[r2SCAN+D3(BJ)] HfZr3S6Se2 (space group P2/m), Lu substituting for Zr (site 3 of 3), 1 in 6: substitution energy = 0.33 eV
[r2SCAN+rVV10] Ni8N (space group Fm-3m): computed band gap = 0.00 eV
[PET-OMat-S (machine-learned potential)] TaNiP (space group Pnma), (100) surface, 12.1 Å film: surface energy = 2.33 J/m²
[GAM] Cd3Zn2S2Te3 (space group R3m, No. 160): computed smallest direct gap = 0.177 eV
[HSE06] zirconium titanium iodide ZrTiI4, Nb_Zr center in a sheet, sublattice concentration 1/6: net spin moment of the cell = 1 μB, largest spin moment on one atom = 1.359 μB
[r2SCAN+rVV10] ScZnIn2 (space group Cmcm): volume = 20.1 Å³ per atom
[r2SCAN+rVV10] Ru2Sn3Pb (space group Fmm2): density of states within about 0.4 eV of the Fermi level = 0.650 states/eV per atom, energy of mixing from RuSn2 and RuPb2 in the I4/mcm structure = 14.04 meV/atom
[r²SCAN] pentamolybdenum trisilicide (space group C2/c, No. 15): lattice constant a = 10.81 Å, lattice constant b = 9.643 Å, lattice constant c = 4.893 Å
[PET-MAD-S 1.6 (machine-learned potential)] Hg-Bi compound HgBi2 (space group P-3m1, No. 164): energy of formation = 0.03 eV per atom
[r²SCAN] vanadium titanium molybdenum oxide V2TiMoO8 (space group Cmm2, No. 35), (100) facet, 9.7 Å thick film: surface energy = 0.88 J/m²
[GGA-PBEsol] Au-Sn compound AuSn4, (010) film, approximately 12 Å thick, with In on the outermost Sn sites: mean distance to the nearest neighbour = 2.850 Å, height between the outermost atoms = 8.830 Å, distance from a replaced site to the nearest atom of the rest of the film = 2.891 Å
[BEEF-vdW] vacancy-ordered double perovskite cesium hexabromotellurate(IV) (space group Fm-3m, No. 225), neutral V_Cs center, cell size N_atoms = 36: net spin moment of the cell = 0.998 μB
[r²SCAN] famatinite-type Cu3SbSe4, Ag_Sb center, sublattice concentration 1/4: lattice constant a = 5.641 Å, lattice constant c = 11.22 Å, mean distance from the doped site to its 4 nearest neighbours = 2.561 Å, change in volume per atom = -1.441 %
[r²SCAN] calcium lanthanum nitride CaLa4N4 (space group I4/m, No. 87), (001) facet, 10.5 Å thick film: work function = 2.16 eV
[HSE06] Mg2Zn3S4Se (010) (space group Imm2, No. 44), 7.8 Å thick film: electron affinity = 3.23 eV
[GGA-PBEsol] Ir-Pt-Ni-Al compound IrPtNi2Al4 (space group I4mm, No. 107), (100) facet, 8.1 Å thick film: surface energy = 1.72 J/m²